Computed values

| crystal | symmetry | case | functional | result |
|---|---|---|---|---|
| Fe₂Co | Cmmm | - | r²SCAN | net moment 2.41 μB/atom |
| Ba₅Mg₄Ag | P4/mmm | - | r²SCAN | plasma frequency 3.52 eV; rms Fermi velocity 4.62 ×10⁵ m/s; resistivity times mean free path 19.6 ×10⁻¹⁶ Ω m²; lowest plasma frequency 3.06 eV; highest plasma frequency 3.74 eV; resistivity times mean free path along best axis 16.8 ×10⁻¹⁶ Ω m² |
| Sr₂MnPdO₆ | R3̄ | - | r2SCAN+U | other spins edge below the valence band top 0.04 eV; other spins edge above the conduction band bottom 0.57 eV |
| Zr₂S₃ | C2/m | - | r²SCAN | elastic constant (C44) 55.4 GPa; elastic constant (C55) 61.5 GPa; elastic constant (C66) 52.1 GPa; elastic constant (C15) -25.1 GPa; elastic constant (C25) 22.1 GPa; elastic constant (C35) -3.6 GPa |
| Cr₄Rh₃Ir₂ | C2/m | Mössbauer hyperfine parameters of 193Ir | r²SCAN | isomer shift against Ir metal (Ir) 1.24 mm/s |
| CuTiF6 | P-1 | - | r²SCAN | electron density of states mass 18 m_e; effective density of conduction states at 300 K 1.9e+21 per cm³; distance to the next conduction band of its spin 1.44 eV; hole mass 19 m_e; hole density of states mass 13 m_e; effective density of valence states at 300 K 1.2e+21 per cm³ |
| SrPb₂CrF₈ | P1̄ | - | r2SCAN+U | net moment 0.33 μB/atom |
| ordered Ba₀.₅Sr₀.₅Te | R3̄m | - | r2SCAN+rVV10 | electron density of states mass 0.94 m_e; effective density of conduction states at 300 K 2.3e+19 per cm³; distance to the next conduction band 2.24 eV; hole mass 0.68 m_e; hole density of states mass 1.0 m_e; effective density of valence states at 300 K 2.6e+19 per cm³ |
| Ba7Sc7F34 | C2/m | - | r²SCAN | effective density of valence states at 300 K 7.5e+20 per cm³ |
| Nb₂Ru₅Ir | Pbam | - | r²SCAN | mean interband ε2 from 800 to 2500 nm 48 |
| ordered Sn₂Sb₀.₅As₂.₅ | I4/mmm | - | r²SCAN | elastic constant (C11) 122 GPa; elastic constant (C12) 65.7 GPa; elastic constant (C13) 26.9 GPa; elastic constant (C33) 164 GPa; elastic constant (C44) 29.6 GPa; elastic constant (C66) 64.3 GPa |
| Ba₆Au₂Al | Immm | - | r²SCAN | states at the Fermi level 0.77 per eV per atom |
| SrIr₃Si₂ | Imma | - | r²SCAN | width of hyperbolic range 0.00 eV; mean interband ε2 from 800 to 2500 nm 26 |
| CrVSe3 | R-3 | - | r²SCAN | volume 20.2 Å³/atom |
| Ta₃Co₃C | Fd3̄m | - | r²SCAN | nearest neighbours (Ta–C) 2.14 Å; nearest neighbours (Co–Co) 2.41 Å |
| SnTeS₄ | C2/m | - | r2SCAN+rVV10 | energy of formation -0.20 eV/atom |
| NiCr2S4 | C2/m | - | r²SCAN | hole mass (along b) 0.62 m_e; hole mass (at 10° from a) 2.3 m_e; hole mass (at 10° from the normal to the ab plane) 3.8 m_e |
| YCoGe₃ | Cmmm | - | r²SCAN | colour CIELAB (L*) 74; colour CIELAB (a*) -1; colour CIELAB (b*) 2; colour CIELAB (C*) 2 |
| Hg₃MoSe₂F₆ | P1̄ | - | r2SCAN+U | volume 18.9 Å³/atom |
| La₂CoRuSi₂ | P4̄m2 | - | r²SCAN | mean Bader basin volume (La) 26.0 Å³; mean Bader basin volume (Co) 13.6 Å³; mean Bader basin volume (Ru) 18.8 Å³; mean Bader basin volume (Si) 20.0 Å³ |
| Sr₃Mg₇Zn₄ | C2/m | - | r²SCAN | mean Bader basin volume (Sr) 21.8 Å³; mean Bader basin volume (Mg) 14.5 Å³; mean Bader basin volume (Zn) 46.4 Å³ |
| CsRbB2Br8 | P-3 | - | r2SCAN+rVV10 | mean electron mass 0.53 m_e |
| Y3Pd2Ga9 | Immm | - | r²SCAN | electrons per atom (filled shells, Ga 4p) 2.2; band centre from the Fermi level (filled shells, Ga 4p) -3.86 eV |
| C₄H₆N₁₀ | P2₁/c | - | r2SCAN+rVV10 | nearest neighbours (H–N) 1.01 Å; nearest neighbours (N–N) 1.27 Å; nearest neighbours (C–N) 1.33 Å |
| ScZr₂Rh₂ | Cmcm | - | r²SCAN | magnetisation 0.038 T; spin polarisation at Fermi level -6 % |
| C₂H₁₄N₆O₆P₂Zn | Fdd2 | - | r2SCAN+rVV10 | electrons per atom (filled shells, O 2p) 5.1; band centre from the valence band top (filled shells, O 2p) -2.66 eV; electrons per atom (filled shells, N 2p) 4.2; band centre from the valence band top (filled shells, N 2p) -4.76 eV; electrons per atom (filled shells, H 1s) 0.6; band centre from the valence band top (filled shells, H 1s) -6.62 eV |
| KTeO2Br | P21/m | - | r²SCAN | energy of formation -1.35 eV/atom |
| Sc₃Sn | P6₃/mmc | - | r²SCAN | nearest neighbours (Sc–Sc) 3.14 Å; nearest neighbours (Sc–Sn) 3.17 Å |
| C₃₂H₃₀Mn₂N₂O₁₀ | P1̄ | - | r2SCAN+rVV10 | field gradient Vzz (N) -7.51 ×10²¹ V/m²; field gradient's asymmetry (N) 0.19; quadrupole coupling size (N) 3.71 MHz; highest NQR line (N) 2.96 MHz; field gradient Vzz (Mn) 3.20 ×10²¹ V/m²; field gradient's asymmetry (Mn) 0.71 |
| C₉H₁₆N₂O₄S | P2₁ | - | r2SCAN+rVV10 | computed band gap 4.97 eV |
| C₆H₂Br₂ClF | P2₁/c | - | r2SCAN+rVV10 | electron mass (along b) 3.1 m_e; electron mass (at 7° from a) 4.0 m_e; electron mass (at 7° from the normal to the ab plane) 5.4 m_e |
| SrCu6Al6 | Immm | - | r²SCAN | states at the Fermi level 0.28 per eV per atom |